First-principles data

amorphous SiO2 with 2.1 OSiMe3 and 2.1 OH per nm², band of the Si-O stretch of OH bonded to Si (mixed with the bend of OH bonded to Si; motion of the slab's own bonds; one mode per cell), 1.5 nm² cell / r²SCAN+rVV10 (remark: not checked against measurements; one small patch, and a learned potential made the glass) / infrared intensity (per cell, field normal to the surface) 2.2 km/mol
H-covered Si(001)-2×1, band of the Si-B stretch of BH2 bonded to two Si (mixed with the motion of the slab's own bonds; the lower in wavenumber of 2 such; one mode per cell) at the reacting site after the step BH3(g) + H* → BH2* + H2(g) (at a surface Si atom), 2.4 nm² cell / r²SCAN+rVV10 (remark: not checked against measurements; this method's intensities are noisy on Si and Ge, and weak ones by twofold or more; the product may have lower forms) / infrared intensity (per cell, field normal to the surface) 1.2 km/mol
β-Si3N4(0001) with 6.0 NH2 and 6.0 NH per nm², band of the rock of NH2 bonded to Si (the higher in wavenumber of 2 such; one mode per cell) at the reacting site after the step N-H* + SiMe3(NMe2) → N-SiMe2(NMe2)* + CH4, 1.5 nm² cell / r²SCAN+rVV10 (remark: not checked against measurements; the product may have lower forms) / infrared intensity (per cell, field normal to the surface) 13 km/mol